First-principles data

Compound  System  Method  Remark  Result
the L10 TiAl(101) / 7.2 O atoms per nm² / L10 TiAl(101) junction  listed from the bottom up, close-packed rows parallel, the two leads aligned  RPBE  the same calculation in r2SCAN missed its lab check; an idealized interface  work of separation along the weakest cleavage plane 1.46 J m⁻²
Ti-terminated C49 TiSi2(010) / 8 Cl atoms per nm² / Si2-terminated C49 TiSi2(010) junction  stack given from the bottom upwards, close-packed rows aligned  RPBE  the same calculation in r2SCAN missed its lab check; an idealized interface; a small or negative work is unsure  work of separation along the weakest cleavage plane 0.02 J m⁻²
symmetric [1-100] tilt GB on the (11-25) plane in hcp Zr  -  r2SCAN  not checked against measurements; r2SCAN puts another bulk phase lower; the work of separation may be too high; may not be converged; may depend on the cell's size; the boundary is a wide layer  separation energy 3.20 J m⁻²
symmetric [1-210] tilt GB on the (30-31) plane in hcp Ti  -  PBEsol  not checked against measurements; may depend on the cell's size  separation energy 4.02 J m⁻²